DFT results

compound; space group; case; method; result
C14H26CuO20S2; P-1; -; r2SCAN+rVV10; a-axis hole mass m_h,a 5.2 mₑ
Ag1 Cl8 Hg3; P-1; -; r2SCAN+rVV10; "average Bader charge of Ag 0.85 e; average Bader charge of Hg 0.92 e; average Bader charge of Cl -0.45 e"
CrCoIr6; P4/mmm; -; r²SCAN; "D(E_F) with spin-orbit interaction 0.79 per eV per atom; binding energy per atom relative to free atoms (SOC included) 5.91 eV per atom"
Ba2BiCu4O8; Cmmm; -; r2SCAN+U; "5d-projected local density of states at the Fermi level per eV per barium atom 0.016; 6s-projected local density of states at the Fermi level per eV per bismuth atom 0.14; 6p-projected local density of states at the Fermi level per eV per bismuth atom 0.001; 3d-projected local density of states at the Fermi level per eV per copper atom 0.16; 2p-projected local density of states at the Fermi level per eV per oxygen atom 0.18"
C2 La9 Sn3; P-3m1; -; r²SCAN; "average QTAIM atomic volume of La 26.6 Å3; average QTAIM atomic volume of Sn 46.2 Å3; average QTAIM atomic volume of C 16.3 Å3"
Eu1 Ge2 Ir1; Cmcm; Ir-193 Mossbauer data; r²SCAN; iridium isomer shift referenced to metallic iridium 0.63 mm/s
Ga2 Ir1 Y2; C2/m; -; r²SCAN; "optical reflectivity R at 450 nm 44 %; optical reflectivity R at 550 nm 47 %; optical reflectivity R at 633 nm 49 %; optical reflectivity R at 650 nm 50 %"
Al1 Cr1 Nb1 O6; P4_2nm; -; r2SCAN+U; "in-plane electron effective mass m*_ab 6.8 mₑ; electron m* (∥ c) 4.6 mₑ"
SrIr6Si4; P-6m2; -; r²SCAN; "unscreened Drude plasma energy 3.40 eV; lowest bare plasma energy over all polarisations 3.27 eV; energy of the lowest-lying plasmon 20.43 eV; opaque-surface solar absorptance α_sol 48 %; visible light transmittance of a 10 nm film 22 %; width of the energy range where the principal components of Re ε differ in sign 0.00 eV"
Ca2 Ge2 Pt1; P4/mbm; -; r²SCAN; mean interband ε″ (800–2500 nm) 11
C7H10Al3FNO12P3; P-1; -; r2SCAN+rVV10 shifted to the HSE06 gap; "refractive index extrapolated to infinite wavelength 1.58; electronic dielectric constant 2.50; refractive index at 589 nm 1.60; birefringence in the long-wavelength limit 0.117; birefringence at 589 nm 0.128; Abbe number V_d 50"
F5 Mn1 Mo1; C2/c; -; r2SCAN+U; volume 14.5 Å3/atom